Simulation summary

formula; case; functional; remark; result
2,4-pentanedione (enol tautomer) on bare Ta(110); coverage 0.81 per nm², intact; rev-vdW-DF2; -; shortest adsorbate–surface O–Ta distance 2.14 angstrom
H2O adsorbed at the bare (100) face of cubic TaN, distorted; coverage 0.65 per nm², intact; RPBE; "the thin slab distorts; the surface is metastable, as it has a lower form; at best metastable, as a reacted form is lower in r2SCAN+rVV10"; shortest adsorbate–surface O–Ta distance 2.35 angstrom
CH3OH adsorbate on TaSi2(10-12), Si-terminated; -; rev-vdW-DF2; -; "shortest O-Ta distance (adsorbate O, surface Ta) 2.38 angstrom; C–H bond distance in the adsorbate 1.10 angstrom; C–O bond distance in the adsorbate 1.45 angstrom; O–H bond distance in the adsorbate 0.98 angstrom"